underdense amorphous InGaZnO4 of density 5.24 g/cm³, O atom (bonded to 1 In, 2 Ga and 1 Zn; 3.98 Å from the defect) at an O vacancy (charge 0; the missing O was bonded to 2 In and 2 Zn; nearest metals In at 1.8 Å, In at 2.2 Å, Zn at 2.5 Å and Zn at 2.6 Å) by LAK on r²SCAN geometries (remark: such values missed their lab check; a learned potential made the glass) → quadrupole coupling C_Q of ¹⁷O -2.21 MHz